DFT results

formula	symmetry	theory	result
Tl$_{2}$GeTe$_{3}$O$_{12}$	R-3m	r2SCAN	Te-site V$_{zz}$ -15.9 ×10²¹ V/m²; asymmetry parameter of the electric field gradient at Te 0.22
Si$_{2}$NCl$_{5}$	P2$_{1}$/c	r²SCAN+rVV10	N-site V$_{zz}$ -4.51 ×10²¹ V/m²; asymmetry parameter of the electric field gradient at N 0.07; N quadrupolar coupling constant C$_{Q}$ (absolute value) 2.23 MHz; maximum nitrogen nuclear quadrupole resonance (NQR) frequency 1.71 MHz